With ωB97M-V/SMD//B3LYP-D4 with 12 explicit outer waters plus a DLPNO-CCSD(T) correction found without them, we obtain for the aqueous equilibrium [Sn(C6H5N3)(H2O)3]²⁺ ⇌ [Sn(C6H5N3)(OH)(H2O)2]⁺ + H⁺ (ligand, in any protonation state: benzotriazole) (remark: the same calculation in ωB97M-V/SMD missed its lab check; the method's mean absolute error on like measurements is 1.9 log units) a negative base-10 logarithm of the acid dissociation constant at 25 °C of 3.7.

Calculations on an O atom (in a molecule with no bond to the surface; bonded to C; accepting 2 H bonds from O) of intact adsorbed 2,2,6,6-tetramethyl-3,5-heptanedione (enol) on hydroxylated α-Al2O3(0001) surface with 15.3 bridging OH groups per nm² (coverage 0.73 per nm²) with HSE06 ΔSCF on r2SCAN+rVV10 geometries (remark: not checked against measurements) yield a core-level O 1s binding-energy shift (relative to O bonded to C in gaseous Hthd) of -0.49 eV.

Calculations on a shorted capacitor of polar (Pca21) ZrO2 (001) between W(110) electrodes (8 cation planes thick, bcc W strained to fit the film, abrupt single-domain model, polarization counted from cubic fluorite, with 1/2 O removed and 1/2 F added for each outermost cation at its top interface, at the bottom electrode) with r2SCAN+rVV10 (remark: this method missed its lab check; includes any change in the interface's bonding) yield a Φ_n(P away from electrode) − Φ_n(P toward electrode) of -0.34 eV and an eff. screening length of -0.026 Å.

With HSE06 ΔSCF on r2SCAN+rVV10 geometries, we obtain for a C atom (in a molecule with no bond to the surface; bonded to 2 H, N and C; one of 2 alike) of intact adsorbed ethylenediamine on (101) face of alpha-cristobalite SiO2 carrying 4.9 hydroxyls per square nanometre as single silanols (coverage 0.61 per nm²) (remark: not checked against measurements) a core-level C 1s binding-energy shift (relative to C bonded to 2 H, N and C in gaseous ethylenediamine) of 0.54 eV.

With LAK on r2SCAN geometries, we obtain for an O atom (bonded to 1 Ga and 3 Zn; 2.60 Å from the defect) at an O vacancy with one H 2.9 Å away (charge -1; as H on metal; the missing O was bonded to 1 In, 1 Ga and 2 Zn; the metals nearest to the vacant site are Ga at 1.7 Å, In at 1.9 Å, Zn at 2.2 Å, Zn at 2.3 Å and In at 3.6 Å) in amorphous In-Ga-Zn oxide (In:Ga:Zn = 3:2:1) (remark: such values missed their lab check; a learned potential made the glass; it may ionize in a larger cell; metals trap two of the electrons, and in HSE06 such forms are almost never as stable as charge +1; the sign means little, as η is near 1) a C_Q (e²qQ/h) of ¹⁷O of -2.36 MHz.

Calculations on N-site O complexed with Si-site B (ON–BSi) in β-silicon nitride in P63/m, #176 (on the N site with 3 Si neighbours at a mean 1.74 Å, net spin 1 μB at charge -1 and 0 μB at charge -2, in a metastable form at charge -1) with HSE (remark: one charge is never the lowest (negative U); the pair isn't bound at some charges; such values missed their lab check) yield a relaxation energy in charge state -1, from the equilibrium geometry of charge state -2 of 1.73 eV, a HR factor, q = -1, starting at the q = -2 geometry of 32, an effective harmonic phonon energy of the q = -1 potential energy curve in the -1/-2 configuration coordinate diagram of 50 meV, a relaxation energy in charge state -2, from the equilibrium geometry of charge state -1 of 1.70 eV, a HR factor, q = -2, starting at the q = -1 geometry of 26 and an effective harmonic phonon energy of the q = -2 potential energy curve in the -1/-2 configuration coordinate diagram of 62 meV.

Calculations on water attack that cleaves the W–N bond of the oxidized tungsten nitride surface model WO2(OH)-NHWO2OH in an aqueous medium (3 further explicit waters, in pure water, hydrolysis) with ωB97M-V/C-PCM//B3LYP-D4 (remark: this method missed its lab check; includes the metal's uptake of water; the metal may hold too few waters; forms with a further bridge, which can be much lower, were left out) yield a complexation free energy at 25 °C (reactant complex minus separated reactants) of -86.6 kJ mol⁻¹, a free energy change from the separate reactants to the W-N bond-breaking transition state at 25 °C of -53.7 kJ mol⁻¹ and a free energy of the product complex with respect to the isolated reactants at 25 °C of -118.0 kJ mol⁻¹.

With RPBE at r2SCAN's lattice, we obtain for Mg-site Li complexed with Mg-site B (LiMg–BMg) in cubic magnesia in Fm-3m, #225 (charge 0, Cs symmetry, local vibrational mode: the 2nd highest of 4) (remark: its lab check passed, but had no case like this) a harm. freq. of 1072 cm-1.

With r2SCAN molecular dynamics, we obtain for one impact of a neutral 15 eV Ar atom on freestanding graphene (incident along the normal, aimed at a point 0.1 Å from the middle of the widest gap between the top atoms, on a line that passes 1.32 Å from C at the top and 1.36 Å from C at the top, slab at 0 K, at the moment of the greatest force on the projectile) (remark: one trajectory, not a mean) a force acting on the projectile of 20.2 eV/Å, a nearest-neighbour projectile–C separation d_NN of 2.07 Å, a projectile depth coordinate measured from the host's highest atom (positive into the solid) of -1.31 Å and an E_kin of the projectile of 2.18 eV.

With RPBE//rev-vdW-DF2, we obtain for an adlayer of acac on Al-terminated Ni2Al3(10-11) (1.93 nm² cell, acac: acetylacetonate) (remark: not checked against measurements) a coverage-dependent average formation energy per adsorbate, θ = 0.5 nm⁻², relative to CH4, H2O and H2 in the gas phase of 4.36 eV, a coverage-dependent average formation energy per adsorbate, θ = 1.0 nm⁻², relative to CH4, H2O and H2 in the gas phase of 4.34 eV, a coverage-dependent average formation energy per adsorbate, θ = 1.6 nm⁻², relative to CH4, H2O and H2 in the gas phase of 4.39 eV, a coverage-dependent average formation energy per adsorbate, θ = 2.1 nm⁻², relative to CH4, H2O and H2 in the gas phase of 4.41 eV, a coverage-dependent average formation energy per adsorbate, θ = 2.6 nm⁻², relative to CH4, H2O and H2 in the gas phase of 4.72 eV and a coverage-dependent average formation energy per adsorbate, θ = 3.1 nm⁻², relative to CH4, H2O and H2 in the gas phase of 4.92 eV.

With binary-encounter-Bethe (BEB) theory on Hartree-Fock orbitals with an ωB97M-V threshold, we obtain for gaseous V(NEtMe)4 (name: tetrakis(ethylmethylamido)vanadium) (remark: not checked against measurements) an electron-impact ionisation rate coefficient for Maxwellian electrons at kT = 2 eV of 1.3e-15 m³/s.

Calculations on an In atom (bonded to 4 O and 1 H; to 5 O without the defect; 1.89 Å from the defect) at an O vacancy holding one H (charge -1; as H on metal; the missing O was bonded to 3 In and 1 Ga; nearest metals In at 1.9 Å, In at 2.0 Å, Ga at 2.1 Å, In at 2.7 Å and Ga at 3.7 Å) in non-crystalline In-Ga oxide of metal composition In:Ga = 3:1 with LAK on r2SCAN geometries (remark: such values missed their lab check, which had only other elements; a learned potential made the glass; it may ionize in a larger cell; metals trap two of the electrons, and in HSE06 such forms are almost never as stable as charge +1) yield a C_Q(¹¹⁵In) of 228 MHz.

Calculations on Te on O's site in monoclinic ZrO2 in P21/c (charge -1, spin 1/2, on the O site with 3 Zr at a mean 2.09 Å, about C1 symmetry, nucleus: Te with 4 Zr at 2.60 to 2.93 Å and 5 O at 2.71 to 2.99 Å, part of the defect, 2.6 Å from the atom with the most spin) with r2SCAN on HSE06 geometries (remark: the isotropic part lacks core polarization; in a test radical the isotropic part was over 25% off the all-electron value) yield an isotropic ¹²⁵Te hyperfine coupling a of 59.5 MHz and an anisotropic ¹²⁵Te hyperfine constant b (A∥ = a + 2b) of 4.01 MHz.

Calculations on Mn on Ga's site next to interstitial H in wurtzite GaN in P63mc (charge 0, spin 5/2, about C3v symmetry, nucleus: N with 4 Ga at 1.99 to 2.00 Å and 1 Mn at 2.46 Å, 2.46 Å from the atom with the most spin) with DD-PBE0 on HSE06 geometries yield a ¹⁴N Fermi contact hyperfine constant of 5.25 MHz, an axial part b of the ¹⁴N hyperfine interaction (A∥ = a_iso + 2b) of 0.49 MHz, a C_Q(¹⁴N) of 0.35 MHz and a Voronoi spin population of the atom of 0.068 electrons.

With r2SCAN + T-matrix and Boltzmann transport, we obtain for the B interstitial (B_i) in zinc-blende gallium(III) arsenide in F-43m, #216 (charge -1, no free-carrier scattering, 1e20 defects/cm³) (remark: this method missed its lab check on dopants that give free carriers; the defect's scattering is probably a little low) a mean defect scattering rate of 0.5 THz phonons of 0.27 ns⁻¹, a mean defect scattering rate of 1 THz phonons of 7.7 ns⁻¹, a mean defect scattering rate of 1.5 THz phonons of 86 ns⁻¹, a mean defect scattering rate of 2 THz phonons of 110 ns⁻¹, a mean defect scattering rate of 3 THz phonons of 120 ns⁻¹ and a mean defect scattering rate of 4 THz phonons of 77 ns⁻¹.

With DD-RSH-CAM, we obtain for Ga-site Be (BeGa) in monoclinic gallia (on the 4i site with 4 O neighbours at a mean 1.85 Å) (remark: a further charge may be stable; this method missed its lab check) a maximum stable charge state of 2 e.

With r²SCAN, we obtain for an In atom (bonded to 5 O; 3.88 Å from the defect) at an O vacancy holding two H (charge +2; as one H on metal and a hydroxyl; the missing O was bonded to 4 In; nearest metals In at 1.9 Å, In at 2.0 Å, In at 2.4 Å, In at 2.6 Å and In at 3.3 Å) in amorphous In-Zn oxide (In:Zn = 2:1) (remark: not checked against measurements; a learned potential made the glass; includes a lasting rearrangement of the glass; without the cell's charged background, about 0.2 eV higher per unit of positive charge; with the core hole its sign may differ) an initial-state In 1s core-level binding energy shift relative to the In average in the defect-free film of 0.27 eV and an initial-state In 1s core-level binding energy shift relative to the same atom in the defect-free structure of 0.31 eV.

Calculations on the band of the C-H stretch of CH3 bonded to N (the highest in wavenumber of 5 such; one mode per cell) at the reacting site after the step Hf(NMe2)4 → Hf(NMe2)3* + NMe2* on clean Ru(0001) surface (1.0 nm² cell) with r2SCAN+rVV10 (remark: not checked against measurements; the product may have lower forms) yield an infrared band strength per cell for out-of-plane polarisation of 1.3 km/mol.

With r²SCAN, we obtain for an O atom (bonded to 4 In; 3.02 Å from the defect) at interstitial H (charge -1; as a hydroxyl; nearest metals In at 2.3 Å, In at 2.7 Å, In at 2.7 Å, In at 2.8 Å and In at 3.1 Å) in non-crystalline In2O3 (remark: not checked against measurements; a learned potential made the glass; it may ionize in a larger cell; metals trap two of the electrons, and in HSE06 such forms are almost never as stable as charge +1; includes a lasting rearrangement of the glass; without the cell's charged background, about 0.2 eV higher per unit of positive charge; with the core hole its sign may differ) an initial-state O 1s core-level binding energy shift relative to the O average in the defect-free film of 0.61 eV and an initial-state O 1s core-level binding energy shift relative to the same atom in the defect-free structure of 0.05 eV.

With HSE, we obtain for Ca on Hf's site next to interstitial H in monoclinic HfO2 in P21/c (in its lowest form at each charge) (remark: the pair may not be bound; not checked against measurements) a CTL (-1/-3) referenced to the valence band edge, cell volume changed hydrostatically by -1.5% of 4.655 eV, a CTL (-1/-3) referenced to the valence band edge, cell volume changed hydrostatically by +1.5% of 4.572 eV, a (-1/-3) charge transition level above the VBM at +2% biaxial strain in the (001) plane of 4.526 eV, a thermodynamic transition level ε(-1/-3) relative to the valence band maximum, uniaxial stress along [100] giving -1% strain of 4.639 eV and a thermodynamic transition level ε(-1/-3) relative to the valence band maximum, uniaxial stress along [100] giving +1% strain of 4.566 eV.

Calculations on Os on Ga's site in InGaZnO4 in P2/m (Ga and Zn ordered in rows, charge 0, spin 3/2, about Cs symmetry, nucleus: O with 2 Ga at 1.87 to 2.14 Å and 2 Zn at 1.98 Å, 3.63 Å from the atom with the most spin) with r2SCAN on HSE06 geometries yield a ¹⁷O quadrupole coupling constant of -2.30 MHz and a Voronoi spin population of the atom of 0.018 electrons.

Calculations on Mo(CO)6 adsorbed on Si-terminated Mo5Si3(110) with rev-vdW-DF2 (remark: this method missed its lab check) yield an adsorption energy E_ads (negative = bound) of -0.36 eV and a ΔE_form (ref. Mo(s), CH4(g), H2O(g), H2(g)) of 11.07 eV.

Calculations on Te-doped Si3Ge (P-4m2, 1.04% of Si sites substituted, 3.8×10²⁰ cm⁻³) (ordered alloy, periodic array of neutral dopants, site beside 2 Si and 2 Ge, at the undoped r2SCAN lattice, site symmetry mm2, no spin-orbit coupling) with TASK on r2SCAN geometries (remark: the same calculation in HSE06 missed its lab check; another form is close in energy, and other methods may prefer it) yield a theoretical band-gap change ΔE_g for jellium electron doping of the pure host to the same carrier concentration of -0.024 eV.

With optB88-vdW//rev-vdW-DF2, we obtain for the reaction AlCpCl2* → AlCpCl* + Cl* on Al-terminated D023-ZrAl3(110) (remark: the same calculation in rev-vdW-DF2 missed its lab check) an activation energy from the adsorbed reactant of 0.07 eV and a TS energy vs. gas-phase reactant of -2.26 eV.